Calculated properties

## aluminum at the Σ13 (510)[001] symmetric tilt boundary of face-centered cubic Cu, solute coverage of one atom per 0.98 nm²
GGA-PBEsol results
remark: only its sign in r2SCAN was checked against measurements
Rice-Wang change in work of separation per solute atom, solute left in its as-cleaved position (negative if embrittling): 0.15 eV